triclinic Rh$_2$Pd$_{13}$ [P$\bar{1}$, no. 2], substitutional Ag impurity at the Rh site, site fraction 1/4 by HISS -> mean density of states in a window of roughly ±0.4 eV centred on E$_F$ 0.399 states/eV per atom, electron spin polarization in an energy window around E$_F$ -60.00 %
orthorhombic SrAuP [Cmc2$_1$, no. 36], (100) slab, 12.0-Å-thick slab by LDA -> calculated E$_{gap}$ 0.44 eV
tetragonal W$_2$FeB$_2$ [P4/mbm, no. 127], substitutional Ni impurity at the Fe site, site fraction 1/6 by PET-OMat-S (machine-learned potential) -> energy of substitution 0.11 eV
orthorhombic Zr$_5$Si$_3$ [Fmmm, no. 69], substitutional Mo impurity at the Zr site (14-fold site), site fraction 1/20 by PBEsol -> mean density of states in a window of roughly ±0.4 eV centred on E$_F$ 0.870 states/eV per atom
CaMg8Pd4 [C2/m], Cu substituting for Pd, 1 in 8 by PET-MAD-S 1.6 (machine-learned potential) -> energy of substitution 1.30 eV
orthorhombic RaAg$_2$SnS$_4$ [I222, no. 23] by r2SCAN -> formation energy from the elements -0.93 eV per atom
Zn6Se4TeS [C222] by PET-MAD-S 1.6 (machine-learned potential) -> G$_{VRH}$ 29.55 GPa, VRH Young's modulus 76.08 GPa, maximum zone-centre vibrational frequency of the computational cell 287.3 cm^-1, Zn$_3$Se$_2$Te–Zn$_3$Se$_2$S mixing energy (I$\bar{4}$m2 endmembers as reference) 4.462 meV atom⁻¹, isotropic Poisson ratio (VRH) 0.287, longitudinal wave velocity of the polycrystalline aggregate 4.363 km s⁻¹
orthorhombic Pb$_4$SnS$_3$Se$_2$ [Imm2, no. 44], (100) slab, 8.4-Å-thick slab by HISS+SOC (remark: doubtful: it includes the strain energy of another functional's geometry) -> specific surface energy 0.17 J/m²
orthorhombic Sr$_2$MgGa$_3$Sn$_4$ [C222, no. 21], substitutional Zn impurity at the Sn site (site 1 of 3), site fraction 1/12 by r2SCAN -> lattice parameter a 6.919 angstrom, b-axis lattice constant 6.893 angstrom, cell parameter along the c axis 11.02 angstrom, doped-site bond distance d$_{avg}$, averaged over the 4 nearest neighbours 2.581 angstrom, relative change in volume per atom -2.089 %
trigonal ScAl$_2$In$_3$N$_6$ [P31m, no. 157] by WC (remark: doubtful: it includes the strain energy of another functional's geometry) -> AlInN$_2$–ScInN$_2$ mixing energy (P3m1 endmembers as reference) -8.027 meV atom⁻¹
orthorhombic LaSn [Cmcm, no. 63], (001) slab, 8.8-Å-thick slab by PBEsol -> mean density of states in a window of roughly ±0.2 eV centred on E$_F$ 0.926 states/eV per atom
double perovskite Ba$_2$CaReO$_6$ [I4/m, no. 87], (100) slab, 8.8-Å-thick slab by r²SCAN+SOC (remark: doubtful: it includes the strain energy of another functional's geometry) -> specific surface energy 1.09 J/m²